Calculated properties

1. baddeleyite-type hafnium(IV) oxide, N_O–Si_Hf center, O site (4 × Hf, 2.14–2.25 Å), q = -1: r²SCAN (remark: such values missed their lab check, which had only other elements; the frozen core may make Hf's shifts 10 to 20% too large) initial-state Hf 4f core-level shift ΔE_B with respect to the perfect crystal for the atom at 4.2 Å from the defect centre -0.38 eV